First-principles data

| Compound | Space group | Case | Theory | Result |
|---|---|---|---|---|
| In2Ga3AlSb6 | Pmm2, orthorhombic | ε_biax = +1.2% in the (100) plane | GGA-PBEsol | calculated band gap 0.0 eV |
| GePbCSn | P3m1, trigonal | - | RPBE | mean carrier speed at the Fermi energy 3.295 10⁵ m/s |